Computed values

Within VASP (PBEsol, Makov-Payne), a fourfold-coordinated vacancy adjacent to two Al dopants in HfO2 at Δμ(O) = −2 eV is found to have a thermal ionization energy of the first trapped electron of 0.299 eV, a first-electron relaxation energy of 1.24 eV and a correlation energy (U) of 0.0617 eV.